Computed values

At the r2SCAN+rVV10 level, AlSbSr2Te5 in Cmc21 shows a gap slope with pressure of -8.9 meV/GPa, a theoretical gap slope with log volume of 0.32 eV, a theoretical least direct gap slope with log volume of 0.19 eV and a hydrostatic bulk modulus of 35.9 GPa. According to DFT (r2SCAN), CaGeO5Sn in C2/c has a gap slope with pressure of 62.8 meV/GPa, a theoretical gap slope with log volume of -6.87 eV, a theoretical least direct gap slope with log volume of -6.87 eV and a hydrostatic bulk modulus of 109 GPa. At the r2SCAN+U level, Cu5H2Mn2O18P4 in P-1 shows a gap slope with pressure of 0.5 meV/GPa, a theoretical gap slope with log volume of -0.05 eV, a log moment slope with log volume of 0.05 and a hydrostatic bulk modulus of 106 GPa. At the r2SCAN+rVV10 level, In2PSb in Cm shows a gap slope with pressure of 89.3 meV/GPa, a theoretical gap slope with log volume of -5.04 eV, a theoretical least direct gap slope with log volume of -5.04 eV and a hydrostatic bulk modulus of 56.4 GPa. At the r2SCAN+rVV10 level, SSe2SiTl2 in C2/m shows a gap slope with pressure of -109 meV/GPa, a theoretical gap slope with log volume of 2.49 eV, a theoretical least direct gap slope with log volume of 2.45 eV and a hydrostatic bulk modulus of 22.9 GPa. At the r2SCAN+rVV10 level, HfSe5Sr2Zn in Cmc21 shows a gap slope with pressure of -50.5 meV/GPa, a theoretical gap slope with log volume of 2.40 eV, a theoretical least direct gap slope with log volume of 2.14 eV and a hydrostatic bulk modulus of 47.6 GPa. At the r2SCAN+U level, Ca2MoO6Sc in C2/m shows a gap slope with pressure of -6.6 meV/GPa, a theoretical gap slope with log volume of 1.09 eV, a theoretical least direct gap slope with log volume of 1.01 eV, a log moment slope with log volume of 0.36 and a hydrostatic bulk modulus of 164 GPa. According to DFT (r2SCAN), CoSiV in Pnma has a gap slope with pressure of -12.8 meV/GPa, a theoretical gap slope with log volume of 2.44 eV, a theoretical least direct gap slope with log volume of 0.27 eV, a log moment slope with log volume of 5.06 and a hydrostatic bulk modulus of 191 GPa. At the r2SCAN+U level, Fe3LaO9Sr2 in P-3m1 shows a gap slope with pressure of 4.7 meV/GPa, a theoretical gap slope with log volume of -0.81 eV, a theoretical least direct gap slope with log volume of -0.33 eV, a log moment slope with log volume of 0.22 and a hydrostatic bulk modulus of 172 GPa. At the r2SCAN+rVV10 level, CsCuLa2Se4 in Cmcm shows a gap slope with pressure of -23.6 meV/GPa, a theoretical gap slope with log volume of 1.07 eV, a theoretical least direct gap slope with log volume of 0.81 eV and a hydrostatic bulk modulus of 45.5 GPa. At the DFT (r2SCAN) level, α-GaO(OH) in Pnma shows a gap slope with pressure of 67.1 meV/GPa, a theoretical gap slope with log volume of -9.20 eV and a hydrostatic bulk modulus of 137 GPa. According to DFT (r2SCAN), K3NdO7Si2 in P63/mcm (remark: 4f levels left out) has a gap slope with pressure of 25.1 meV/GPa, a theoretical gap slope with log volume of -2.24 eV, a theoretical least direct gap slope with log volume of -2.24 eV and a hydrostatic bulk modulus of 89.3 GPa. At the r2SCAN+rVV10 level, BiIn3S4 in Cc shows a gap slope with pressure of 22.2 meV/GPa, a theoretical gap slope with log volume of -0.79 eV, a theoretical least direct gap slope with log volume of -0.50 eV and a hydrostatic bulk modulus of 35.7 GPa. At the r2SCAN+U level, AgMnAuO4 in Imma shows a gap slope with pressure of 16.0 meV/GPa, a theoretical gap slope with log volume of -2.05 eV, a theoretical least direct gap slope with log volume of -2.04 eV, a log moment slope with log volume of 0.47 and a hydrostatic bulk modulus of 127 GPa. According to r2SCAN+U, CoO3V in P-1 has a gap slope with pressure of -9.9 meV/GPa, a theoretical gap slope with log volume of 1.81 eV, a theoretical least direct gap slope with log volume of 2.03 eV, a log moment slope with log volume of 0.20 and a hydrostatic bulk modulus of 183 GPa. According to DFT (r2SCAN), BaO6S2Sr in C2/c has a gap slope with pressure of -8.6 meV/GPa, a theoretical gap slope with log volume of 0.38 eV, a theoretical least direct gap slope with log volume of 0.28 eV and a hydrostatic bulk modulus of 44.9 GPa. At the DFT (r2SCAN) level, AsOSrZn in P-3m1 shows a gap slope with pressure of 6.2 meV/GPa, a theoretical gap slope with log volume of -0.45 eV, a theoretical least direct gap slope with log volume of -0.45 eV and a hydrostatic bulk modulus of 72.8 GPa. According to DFT (r2SCAN), AuCuSSe3 in P21/m has a gap slope with pressure of -91.0 meV/GPa, a theoretical gap slope with log volume of 3.01 eV, a theoretical least direct gap slope with log volume of 1.33 eV and a hydrostatic bulk modulus of 33.1 GPa. At the r2SCAN+rVV10 level, CdS in P63mc shows a gap slope with pressure of 36.7 meV/GPa, a theoretical gap slope with log volume of -2.31 eV, a theoretical least direct gap slope with log volume of -2.31 eV and a hydrostatic bulk modulus of 63.1 GPa. Experiment gives CdS (wurtzite, P63mc) a pressure slope of the gap of 45 meV/GPa (direct gap) and a bulk modulus of 62 GPa (298 K). At the r2SCAN+U level, SmCoO3 in Pnma (remark: 4f levels left out) shows a gap slope with pressure of 2.5 meV/GPa, a theoretical gap slope with log volume of -0.52 eV, a theoretical least direct gap slope with log volume of -0.46 eV and a hydrostatic bulk modulus of 206 GPa. According to r2SCAN+rVV10, SbOF3 in P-1 has a gap slope with pressure of -16.2 meV/GPa, a theoretical gap slope with log volume of 0.28 eV, a theoretical least direct gap slope with log volume of -0.08 eV and a hydrostatic bulk modulus of 17.3 GPa. According to r2SCAN+U, La2CrSbO7 in Imma has a gap slope with pressure of 17.0 meV/GPa, a theoretical gap slope with log volume of -2.99 eV, a theoretical least direct gap slope with log volume of -3.14 eV, a log moment slope with log volume of 0.20 and a hydrostatic bulk modulus of 175 GPa. According to r2SCAN+rVV10, Cl6RuTl2 in I4/mmm has a gap slope with pressure of -42.7 meV/GPa, a theoretical gap slope with log volume of 1.06 eV, a theoretical least direct gap slope with log volume of 0.85 eV, a log moment slope with log volume of 0.25 and a hydrostatic bulk modulus of 24.8 GPa. According to r2SCAN+rVV10, InF in Pbcm has a gap slope with pressure of -230 meV/GPa, a theoretical gap slope with log volume of 4.72 eV, a theoretical least direct gap slope with log volume of 5.52 eV and a hydrostatic bulk modulus of 20.5 GPa.